Calculated properties

Crystal & Symmetry & Functional & Abbe's number \\
\hline
triclinic C₂₈H₃₄N₄O₄ & P1̄, No. 2 & r2SCAN+rVV10 shifted to the HSE06 gap & 11 \\
triclinic C₁₇H₁₃NO₅ & P1̄, No. 2 & r2SCAN+rVV10 shifted to the HSE06 gap & 4.4 \\
triclinic C₇H₁₀I₂N₂OSe & P1̄, No. 2 & r2SCAN+rVV10 shifted to the HSE06 gap & 8.1 \\
(NS2)(AsF6) & C2/m & r2SCAN+rVV10 shifted to the HSE06 gap & 7.3 \\